First-principles data

Crystal; Space group; Functional; Result
Zr3Ir2Si3; Cmcm; DFT-r2SCAN; resistivity times mean free path along worst axis 18.5 ×10⁻¹⁶ Ω m²
Al4Ga2Zn; #11; DFT-r2SCAN; resistivity times mean free path along worst axis 8.34 ×10⁻¹⁶ Ω m²
FeMn; #51; DFT-r2SCAN; resistivity times mean free path along worst axis 36.8 ×10⁻¹⁶ Ω m²
Ta2Ru3Ga; P4/mmm; DFT-r2SCAN; resistivity times mean free path along worst axis 221 ×10⁻¹⁶ Ω m²
CuFeNi2; #47; DFT-r2SCAN; "resistivity times mean free path along worst axis 11.8 ×10⁻¹⁶ Ω m²; spin polarisation of current 47 %"
Bi2InZr; #123; r²SCAN+rVV10; resistivity times mean free path along worst axis 17.3 ×10⁻¹⁶ Ω m²
6H-BaFeO3; P63/mmc; r²SCAN+U; resistivity times mean free path along worst axis 364 ×10⁻¹⁶ Ω m²
Zr2Rh12P7; P-3; DFT-r2SCAN; resistivity times mean free path along worst axis 38.3 ×10⁻¹⁶ Ω m²
In5Zn3; #2; DFT-r2SCAN; resistivity times mean free path along worst axis 18.3 ×10⁻¹⁶ Ω m²
Ca2Ga2Sr; #12; DFT-r2SCAN; "resistivity times mean free path along worst axis 39.8 ×10⁻¹⁶ Ω m²; spin polarisation of current 19 %"
AlCuY; #189; DFT-r2SCAN; resistivity times mean free path along worst axis 18.2 ×10⁻¹⁶ Ω m²
AlCoFe2; #47; DFT-r2SCAN; "resistivity times mean free path along worst axis 9.79 ×10⁻¹⁶ Ω m²; spin polarisation of current 50 %"